Calculations on CH2CHCHCCH2 adsorbed on Mo(111) with RPBE//rev-vdW-DF2 (remark: the same calculation in rev-vdW-DF2 missed its lab check on binding energies) yield a free energy of adsorption with harmonic vibrational contributions at 200 °C and 10 Pa of -0.76 eV, a free energy of adsorption with harmonic vibrational contributions at 300 °C and 10 Pa of -0.46 eV and a free energy of adsorption with harmonic vibrational contributions at 400 °C and 10 Pa of -0.16 eV.